Computed values

We ran DFT-PBE on Ba<sub>3</sub>TaTi<sub>2</sub>O<sub>9</sub> [P4/mmm, no. 123] (-1.5% uniaxial strain along [100]) and found that its D(E) averaged from about 0.4 eV below to about 0.4 eV above E<sub>F</sub> is 0.188 states/eV per atom, its largest on-site spin moment is 0.216 μ_B, its strain energy is 2.600 meV/atom and its longitudinal stress in uniaxial tension (+) or compression (−) is -4.015 GPa.
When Ta2MoS8 [Cmmm] is calculated with DFT-PBEsol, the D(E) averaged from about 0.4 eV below to about 0.4 eV above E<sub>F</sub> is 0.531 states/eV per atom.